Calculated properties

1. unsupported 5-cation-layer Hf0.5Zr0.5O2 (111) slab cleaved from the monoclinic P21/c phase, cations ordered in alternating Hf and Zr planes, 2 H2O per surface, in-plane cell area 49 Å²: r2SCAN+rVV10 (remark: not checked against measurements; sensitive to the arrangement of H; the k-mesh can miss a band edge) IP (surface with the higher vacuum level) 6.85 eV, IE (lower-E_vac face) 6.81 eV, electron affinity of the surface with the higher vacuum level 2.46 eV, electron affinity of the surface with the lower vacuum level 2.42 eV, calculated energy gap (counting any surface states) 4.39 eV
2. free-standing (001) slab of polar orthorhombic (Pca21) HfO2 with 3 cation layers, c as the polar axis, unpassivated: HSE06 on r2SCAN+rVV10 geometries (remark: not checked against measurements; it may have no barrier to the lower form; only metastable; the k-mesh can miss a band edge) IP of the P+ surface 5.15 eV, ionization energy (IE) at the face with negative polarization charge 7.95 eV, electron affinity of the positive polar surface 2.13 eV, E_ea (negatively polarised face) 4.93 eV, calculated energy gap (counting any surface states) 3.02 eV